Calculated properties

When the etch step *OH + *OH → *O + H2O(g) (H2O forming from OH and a neighbouring OH; once the site has reacted with 2 HF) on clean (0001) facet of α-Al₂O₃ (surface area of 1.37 nm² per cell) is calculated with rev-vdW-DF2//r2SCAN+rVV10 (remark: not checked against measurements; the initial surface may have a lower form), the ΔE‡ is 1.40 eV and the backward barrier from the adsorbed product state is 0.04 eV.
When the reaction C2H3O2* + H* → AcOH at a full inhibitor layer of acetic acid (bound by AcOH + OH* → C2H3O2* + H2O; 3.4 per nm²) on a-SiO₂ with a surface OH coverage of 4.1 per nm² (A = 1.45 nm² per cell) is calculated with ωB97M-V//r2SCAN+rVV10 (remark: r2SCAN+rVV10 missed its lab check on layers' densities and losses; one patch of a glass that a learned potential made; the slab has a lower form), the activation energy (E_act) is 1.59 eV, the reaction energy before product desorption is 0.87 eV, the overall reaction energy to the desorbed, non-interacting products is 1.68 eV and the desorption energy E_des of the gas-phase product is 0.81 eV.
When the reaction C2H5* → H* + C2H4(g) (β-hydride elimination; the group's β H atom goes to the Si atom that bore the alkyl) at two bonded surface atoms (Si-C2H5 and C-H) on 4H-SiC(112̄0) that is otherwise covered with H (A = 1.07 nm² per surface cell) is calculated with HSE06-D3(BJ)//r2SCAN+rVV10 (remark: not checked against measurements), the forward reaction barrier, Ea,fwd is 4.69 eV and the backward barrier from the adsorbed products is 3.30 eV.
When the reaction SiH2Cl* + H* → SiH2* + HCl(g) (elimination from an adsorbed fragment; the group's Cl leaves with the other site's H, and its Si atom bonds to that site) at two bonded surface atoms (Si-SiH2Cl and Si-H) on H/Si(110) surface, H-covered everywhere but the reaction site (A = 1.25 nm² per surface cell) is calculated with ωB97M-V//r2SCAN+rVV10 with a CCSD(T) cluster correction (remark: not checked against measurements; a lower path may exist), the forward reaction barrier, Ea,fwd is 3.24 eV and the backward barrier from the adsorbed products is 0.81 eV.
We ran HSE06-D3(BJ)//r2SCAN+rVV10 on the reaction H* + H* → H2(g) (recombinative desorption) with one atom from each of two neighbouring top atoms that aren't dimerised (GeH-H and GeH-H) on H-terminated Ge(001)-(2×1) (A = 2.56 nm² per surface cell) (remark: r2SCAN+rVV10 missed its lab check on barriers; a lower path may exist) and found that its forward reaction barrier, Ea,fwd is 2.12 eV and its backward barrier from the adsorbed products is 2.12 eV.
We ran optB88-vdW//r2SCAN+rVV10 on the reaction Ta(NtBu)(NMe2)3 → Ta(NMe2)3* + NtBu* (Ta(NtBu)(NMe2)3 = (tert-butylimido)tris(dimethylamido)tantalum) on pristine W(110) (A = 1.13 nm² per cell) (remark: r2SCAN+rVV10 missed its lab check on barriers; crowded by its periodic images) and found that its activation barrier relative to the adsorbed state is 0.83 eV and its transition-state energy referenced to the reactants at infinite separation is -3.17 eV.
When the etch step PF3(g) → F (on 3 Sr and 1 Ti) + PF2 (on 1 O and 2 Sr) (PF3 breaking its P-F bond) on bare (001) face of tetragonal-phase SrTiO₃, terminated by a SrO plane (surface area of 1.21 nm² per cell) is calculated with HSE06-D3(BJ)//r2SCAN+rVV10 (remark: not checked against measurements; the path starts from an adduct; the saddle covers only a later part of the step; the saddle may be that of another motion), the barrier height measured from the initial state of the reaction path is 0.04 eV, the energy of the TS referenced to the separated reactants is -2.84 eV and the maximum energy climb along the reaction path, from any state to a later one is 0.04 eV.
We ran HSE06-D3(BJ)//r2SCAN+rVV10 on the etch step (*Ge)2(*GeF)SiF + HF(g) → (*Ge)(*GeF)SiF2 + *GeH (HF breaking the Si-Ge back bond) on F-covered Si₀.₅Ge₀.₅(100) surface (2×1, 1 F on each dimer atom) (fourfold-coordinated Si, initially 1.59 Å from F and 2.38/2.38/2.46 Å from its Ge neighbors, 2.38 Å bond dissociates, 1.22 nm² simulation cell) (remark: r2SCAN+rVV10 missed its lab check on barriers; one random arrangement of the alloy) and found that its Ea (from the adsorbed state) is 1.66 eV, its ΔE‡ measured from the separated reactants is 1.18 eV and its reverse activation barrier is 1.73 eV.
We ran optB88-vdW//r2SCAN+rVV10 on the reaction C2H5S* + H* → EtSH at a full inhibitor layer of ethanethiol (bound by EtSH + OH* → C2H5S* + H2O; 3.3 per nm²) on a-HfO₂ with a surface OH coverage of 6.7 per nm² (A = 1.19 nm² per cell) (remark: r2SCAN+rVV10 missed its lab check on layers' densities and losses; one patch of a glass that a learned potential made; the reference surface relaxed to a lower form) and found that its activation energy (E_act) is 0.73 eV, its reaction energy before product desorption is 0.72 eV, its overall reaction energy to the desorbed, non-interacting products is 2.26 eV and its desorption energy E_des of the gas-phase product is 1.54 eV.
When the reaction HfCl4 → HfCl3* + Cl* on H-terminated Co(0001) with one H atom in every fcc hollow (A = 0.84 nm² per cell) is calculated with rev-vdW-DF2//r2SCAN+rVV10 (remark: r2SCAN+rVV10 missed its lab check on barriers; a higher saddle may lie on the way), the activation barrier relative to the adsorbed state is 0.87 eV and the transition-state energy referenced to the reactants at infinite separation is 0.47 eV.
We ran RPBE//r2SCAN+rVV10 on the reaction N-H* + RuO4 → N* and (RuO4·H)* on TiN(111), with a full layer of NH in the places of the next N (0.93 nm² cell) (remark: r2SCAN+rVV10 missed its lab check on barriers; a structure isn't fully relaxed; includes a rearrangement of the surface) and found that its activation barrier relative to the adsorbed state is 0.53 eV.
We ran optB88-vdW//r2SCAN+rVV10 on the reaction aniline → C6H6N* + H* (by C-H scission) on Ru(0001), with a full layer of H in fcc hollows (1.01 nm² cell) (remark: r2SCAN+rVV10 missed its lab check on barriers) and found that its activation barrier relative to the adsorbed state is 2.33 eV and its transition-state energy referenced to the reactants at infinite separation is 1.51 eV.